First-principles data

- Co3Al on amorphous ZrO2: r2SCAN (remark: a learned potential made the glass; this method failed a lab check: effective work function on HfO₂) effective work function 4.07 eV
- P63/mmc BN(0001) on I4/mmm BaO2(110): r2SCAN+rVV10 with HSE06 band edges valence offset (film less substrate) -1.69 eV, conduction offset (film less substrate) -0.0325 eV